HSE06 on r2SCAN geometries gives an In atom (neighbours O at 2.09, 2.10, 2.14, 2.26 and 2.35 Å; nearest metal Ga at 3.08 Å; 2.47 Å from the defect) at an O vacancy holding one H (charge 0; as H on metal; the missing O was bonded to 1 In and 2 Ga; nearest metals Ga at 1.8 Å, Ga at 1.9 Å, In at 2.5 Å, In at 3.3 Å and Ga at 3.4 Å) in amorphous In-Ga oxide (In:Ga = 1:2) (remark: a learned potential made the glass; this form is never the stable one in HSE06) an integrated s spin density within the atom's PAW sphere of 0.025 electrons, a p component of the local spin magnetization in the PAW sphere of 0.030 electrons and a d-projected spin population within the atomic PAW sphere of 0.011 electrons. LAK on r2SCAN geometries gives an O atom (neighbours Ga at 1.89 Å (which has 3 O), Ga at 1.90 Å (4 O), Ga at 1.92 Å (4 O); 2.17 Å from the defect) at an O vacancy holding one H (charge 0; as H on metal; the missing O was bonded to 1 In and 2 Ga; nearest metals Ga at 1.7 Å, In at 1.9 Å, Ga at 2.3 Å, Ga at 3.3 Å and In at 3.4 Å) in non-crystalline In-Ga oxide of metal composition In:Ga = 1:5 (remark: a learned potential made the glass; this form is never the stable one in HSE06) an integrated s spin density within the atom's PAW sphere of 0.009 electrons and a p component of the local spin magnetization in the PAW sphere of 0.050 electrons. r2SCAN gives an O atom (neighbours Ga at 1.89 Å (which has 3 O), Zn at 1.96 Å (4 O), Zn at 2.10 Å (4 O), In at 2.20 Å (5 O); H at 2.17 Å; 1.71 Å from the defect) at an O vacancy holding one H (charge 0; as H on metal; the missing O was bonded to 1 In, 2 Ga and 1 Zn; nearest metals Zn at 1.7 Å, Ga at 1.9 Å, Ga at 2.3 Å, In at 2.7 Å and Ga at 3.2 Å) in amorphous oxide with a metal composition of In:Ga:Zn = 1:3:6 (remark: a learned potential made the glass; it may ionize in a larger cell; this form is never the stable one in HSE06) an integrated s spin density within the atom's PAW sphere of 0.008 electrons and a p component of the local spin magnetization in the PAW sphere of 0.062 electrons. LAK on r2SCAN geometries gives a Zn atom (neighbours O at 1.96, 1.98, 2.01 and 2.03 Å; nearest metal Zn at 3.06 Å; 2.44 Å from the defect) at interstitial H (charge 0; as unbonded H; nearest metals Zn at 2.4 Å, Ga at 2.6 Å, Ga at 2.7 Å, Ga at 2.7 Å and Ga at 2.8 Å) in non-crystalline Ga-Zn oxide of metal composition Ga:Zn = 5:1 (remark: a learned potential made the glass; this form is never the stable one in HSE06) an integrated s spin density within the atom's PAW sphere of -0.003 electrons, a p component of the local spin magnetization in the PAW sphere of -0.003 electrons and a d-projected spin population within the atomic PAW sphere of 0.002 electrons. r2SCAN gives an O atom (neighbours Ga at 1.86 Å (which has 3 O), Ga at 1.90 Å (4 O), Zn at 2.07 Å (5 O), Zn at 2.46 Å (5 O); 2.83 Å from the defect) at an O vacancy holding one H (charge 0; as H on metal; the missing O was bonded to 1 Ga and 2 Zn; nearest metals Zn at 1.6 Å, Ga at 1.9 Å, Zn at 1.9 Å, Zn at 3.1 Å and Zn at 3.5 Å) in non-crystalline Ga-Zn oxide of metal composition Ga:Zn = 1:5 (remark: a learned potential made the glass; it may ionize in a larger cell; this form is never the stable one in HSE06) an integrated s spin density within the atom's PAW sphere of 0.007 electrons and a p component of the local spin magnetization in the PAW sphere of 0.063 electrons. LAK on r2SCAN geometries predicts that a Zn atom (neighbours O at 1.93, 2.06, 2.09 and 2.14 Å; nearest metal Zn at 2.76 Å; 2.09 Å from the defect) at an O vacancy holding one H (charge 0; as H on metal; the missing O was bonded to 2 Ga and 1 Zn; nearest metals Ga at 1.7 Å, Ga at 2.0 Å, Zn at 2.1 Å, Zn at 2.5 Å and Zn at 3.4 Å) in non-crystalline Ga-Zn oxide of metal composition Ga:Zn = 1:2 (remark: a learned potential made the glass; this form is never the stable one in HSE06) has an integrated s spin density within the atom's PAW sphere of 0.022 electrons, a p component of the local spin magnetization in the PAW sphere of 0.032 electrons and a d-projected spin population within the atomic PAW sphere of 0.016 electrons. HSE06 on r2SCAN geometries gives an In atom (neighbours O at 2.01, 2.06, 2.09, 2.27 and 2.54 Å; nearest metal Ga at 3.30 Å; 3.92 Å from the defect) at an O vacancy with one H 3.2 Å away (charge 0; as H on metal; the missing O was bonded to 1 In and 2 Ga; the metals nearest to the vacant site are In at 1.6 Å, Ga at 2.0 Å, Ga at 2.7 Å, Ga at 3.5 Å and In at 3.7 Å) in amorphous In-Ga oxide (In:Ga = 1:1) (remark: a learned potential made the glass; this form is never the stable one in HSE06) an integrated s spin density within the atom's PAW sphere of 0.002 electrons, a p component of the local spin magnetization in the PAW sphere of 0.001 electrons and a d-projected spin population within the atomic PAW sphere of 0.001 electrons. HSE06 on r2SCAN geometries gives an In atom (neighbours O at 2.09, 2.10, 2.10, 2.20 and 2.24 Å; nearest metal In at 3.12 Å; 5.58 Å from the defect) at an O vacancy with one H 2.6 Å away (charge 0; as H on metal; the missing O was bonded to 1 Ga and 3 Zn; the metals nearest to the vacant site are Ga at 2.0 Å, Zn at 2.3 Å, Zn at 2.6 Å, Zn at 2.8 Å and Zn at 3.3 Å) in low-density amorphous InGaZnO4 (5.53 g/cm³) (remark: a learned potential made the glass; the structure isn't a minimum in HSE06; it may ionize in a larger cell; this form is never the stable one in HSE06) an integrated s spin density within the atom's PAW sphere of 0.003 electrons, a p component of the local spin magnetization in the PAW sphere of 0.001 electrons and a d-projected spin population within the atomic PAW sphere of 0.000 electrons.